Simulation summary

* mercury zinc oxide (HgZnO2) (R-3m), -2.4% biaxial strain in the (10-10) plane: hybrid DFT (HSE06) (remark: doubtful: a label or description may not fit the structure that was computed) calculated lowest direct bandgap 2.660 eV, hole eff. mass (directional harmonic avg.) 1.074 m0, strain energy E_s 12.17 meV atom⁻¹, direction-averaged in-plane stress σ_ip (positive for tension) -4.936 GPa
* HgZn3S2Se2 (R3m): DFT-PBEsol (remark: doubtful: the gap is so narrow that the bands may be inverted) electron band mass 0.06 m0
* Mn3Fe2Pt intermetallic (P3m1): PET-OMat-S (machine-learned potential) (remark: not the ground state; without LO-TO splitting) maximum zone-center phonon frequency (no LO-TO splitting) 257 cm-1
* hafnium nickel arsenide (HfNi2As2) (I4/mmm): DFT-PBEsol V/N 14.6 Å^3/atom